Computed values

Task: estimate the SevenNet-l3i5 (machine-learned potential) result for Ti₃MoGa₂ (Cmmm, No. 65).
Answer: lowest zone-center optical phonon frequency (negative if imaginary) 52.58 cm-1

Task: estimate the PET-MAD-S 1.6 (machine-learned potential) result for HfAuAg₄ (F-43m, No. 216).
Answer: lowest zone-center optical phonon frequency (negative if imaginary) -49.19 cm-1

Task: estimate the HSE06 result for ScPd₂Al₃ (P6/mmm, No. 191).
Answer: lowest zone-center optical phonon frequency (negative if imaginary) 43.88 cm-1

Task: estimate the r²SCAN+D3(BJ) result for C4H6N2Te2Ge (Pmmn).
Answer: lowest zone-center optical phonon frequency (negative if imaginary) 11.36 cm-1

Task: estimate the PET-OMat-S (machine-learned potential) result for Sr₃V₂Se₇ (I4/mmm, No. 139).
Answer: lowest zone-center optical phonon frequency (negative if imaginary) -82.27 cm-1

Q: What does MACE-MPA-0 (machine-learned potential) give for MnNi₆ (R-3m, No. 166)?
A: The lowest zone-center optical phonon frequency (negative if imaginary) is 62.68 cm-1.

Q: What does EAM (force field) give for FeCo₄Pt (P6/mmm, No. 191)?
A: The lowest zone-center optical phonon frequency (negative if imaginary) is -93.02 cm-1.

Q: What does PET-OMat-S (machine-learned potential) give for MoTa₂Nb₄ (C2/m, No. 12)?
A: The lowest zone-center optical phonon frequency (negative if imaginary) is 88.33 cm-1.

Task: estimate the MACE-MPA-0 (machine-learned potential) result for Cu2MgSnSTe3 (Cm).
Answer: lowest zone-center optical phonon frequency (negative if imaginary) 50.42 cm-1

Q: What does CHGNet 0.3.0+D3(BJ) (machine-learned potential) give for MgP2O6 (C2/m)?
A: The lowest zone-center optical phonon frequency (negative if imaginary) is -396.0 cm-1.

Q: What does PBEsol give for Hg3MgSTe3 (R3m)?
A: The lowest zone-center optical phonon frequency (negative if imaginary) is 15.28 cm-1.

Q: What does SevenNet-l3i5 (machine-learned potential) give for RbK₂Yb₃S₆ (C2/m, No. 12)?
A: The lowest zone-center optical phonon frequency (negative if imaginary) is 48.49 cm-1.

Task: estimate the PBEsol result for half-Heusler YNiBi (F-43m, No. 216) (under biaxial strain of +2% in the (001) plane, other dimensions fixed).
Answer: lowest zone-center optical phonon frequency (negative if imaginary) 137.8 cm-1

Task: estimate the BEEF-vdW result for Cd₃Hg₂S₅ (Imm2, No. 44).
Answer: lowest zone-center optical phonon frequency (negative if imaginary) 11.57 cm-1

Task: estimate the SevenNet-l3i5 (machine-learned potential) result for Fe3Co4Ga2 (P-3m1).
Answer: lowest zone-center optical phonon frequency (negative if imaginary) 80.55 cm-1

Task: estimate the PET-OMat-S (machine-learned potential) result for LiAg₂SbSe₄ (P-42m, No. 111).
Answer: lowest zone-center optical phonon frequency (negative if imaginary) 11.55 cm-1

Task: estimate the r²SCAN+D4 result for C₆H₆In₂F₂O₄ (P-1, No. 2).
Answer: lowest zone-center optical phonon frequency (negative if imaginary) 61.37 cm-1, direction-averaged optical dielectric constant 3.077 and directionally averaged long-wavelength refractive index 1.754

Task: estimate the PET-MAD-S 1.6 (machine-learned potential) result for ZrTa3C2 (C2/m).
Answer: lowest zone-center optical phonon frequency (negative if imaginary) 107.6 cm-1

Q: What does SevenNet-0 (machine-learned potential) give for Ba₂AlBiO₆ (Fm-3m, No. 225)?
A: The lowest zone-center optical phonon frequency (negative if imaginary) is 117.4 cm-1.

Q: What does PET-OMAD-S (machine-learned potential) give for B4Al2PSb5 (P3m1)?
A: The lowest zone-center optical phonon frequency (negative if imaginary) is 38.89 cm-1.

Q: What does PET-MAD-S 1.6+D3(BJ) (machine-learned potential) give for Cu₂HgSiTe₃S (Pc, No. 7)?
A: The lowest zone-center optical phonon frequency (negative if imaginary) is 25.30 cm-1.

Q: What does PBEsol give for W₂NbAl₅ (I4/mmm, No. 139)?
A: The lowest zone-center optical phonon frequency (negative if imaginary) is 97.93 cm-1.

Q: What does MACE-MPA-0 (machine-learned potential) give for UHg2 (P6/mmm) (+2.4% biaxial strain in the (0001) plane)?
A: The lowest zone-center optical phonon frequency (negative if imaginary) is 45.57 cm-1.

Q: What does SevenNet-l3i5 (machine-learned potential) give for Tl₂SnI₆ (Fm-3m, No. 225)?
A: The lowest zone-center optical phonon frequency (negative if imaginary) is -30.33 cm-1.